First-principles data

Crystal, Space group, Case, Functional, Remark, Result
amorphous Si₃N₄ surface with 4.3 F atoms and 4.3 NH groups per nm², -, "reaction SiMe3(NMe2) → SiMe3* + NMe2* (opening one of the surface's Si-N bonds; SiMe3(NMe2) = (dimethylamino)trimethylsilane), 1.16 nm² cell, gas at 10 Pa", transition-state theory on optB88-vdW//r2SCAN+rVV10, r2SCAN+rVV10 missed its lab check on sticking probabilities; its edge-sharing tetrahedra may be unusually reactive; one patch of a glass that a learned potential made; the saddle covers only part of the step; the slab has a lower form; with estimated vibrations, "Arrhenius activation energy of the surface reaction starting from the adsorbed state at 250 °C 1.04 eV; lg(k/s⁻¹) for the reaction starting from the adsorbed state, 250 °C 0.6; log10(k_−1/s⁻¹) for the reverse step at 250 °C 2.5; log10 of the one-way (forward) rate per site in s⁻¹ at 250 °C, with no reverse reaction -5.5"
bare (0001) face of alpha-phase Al₂O₃, -, "top Al atom (originally bonded to 3 O) carrying 3 Cl and 1 TMEDA (the surface has 3 H on its O atoms; TMEDA = tetramethylethylenediamine), 1.37 nm² cell", r2SCAN+rVV10, a state may be metastable, Bader charge on Al 2.48 e; combined Bader charge of the ligands -2.45 e; displacement of the Al atom toward the vacuum 3.56 Å; remaining back-bond count of the Al atom to the surface 0.0
freestanding monolayer h-BN with adsorbed F₂, -, "coverage 0.74 per nm², reacted: split into F (on N) and F (on B), 1 F-F bond opened", RPBE-D3//r2SCAN+rVV10, not checked against measurements; other products may be lower, "adsorption energy with surface reaction, referenced to the gas-phase molecule (exothermic negative) -1.43 eV"
elementary step SiCH₃* → CH₃* + Si* on the Ni-terminated (100) surface of δ-Ni₂Si (axes b < a < c), -, -, r2SCAN+rVV10//rev-vdW-DF2, the same calculation in rev-vdW-DF2 missed its lab check; the surface itself rearranges, "intrinsic activation energy of the surface step, from the adsorbed reactant 1.13 eV"
gas-phase dissociation SiH(NEt2) → SiH + NEt2, -, -, CCSD(T)//ωB97X-D3(BJ), not checked against measurements, dissociation energy at 0 K 4.08 eV
IrSi, "Pnma, No. 62", "isolated 1.11 nm thick (100) slab, 12 atomic layers, both faces Si-terminated and cut 1.00 Å above the next Ir layer, 300 K, current along [001]", PBEsol + non-self-consistent spin-orbit coupling on rescaled r2SCAN geometries, not checked against measurements, ballistic conductance per width G/W at -0.2 eV relative to the Fermi level 6.19 G₀/nm; ballistic conductance per width G/W at -0.1 eV relative to the Fermi level 7.02 G₀/nm; ballistic conductance per width G/W at +0.1 eV relative to the Fermi level 7.91 G₀/nm; ballistic conductance per width G/W at +0.2 eV relative to the Fermi level 7.52 G₀/nm
interstitial carbon close to the interface of SiO₂ with the (112̄0) face of 4H-SiC, -, "4.7 Å into the amorphous SiO2 from interface 1, bonded to 2 O + 1 Si at charge +2, bonded to 1 O + 2 Si at charge -2", TASK, one site in one model; one charge is only metastable; includes a wider rearrangement of the stack; not converged with the cell's size; the same calculation in HSE06 missed its lab check, 0/-1 CTL referenced to the 4H-SiC VBM 3.00 eV
gas-phase dissociative ionization e⁻ + SiPhCl2 → SiPhCl⁺ + Cl + 2 e⁻, -, -, r2SCAN-D4//ωB97X-D3(BJ), not checked against measurements, thermodynamic threshold (T = 0 K) 11.44 eV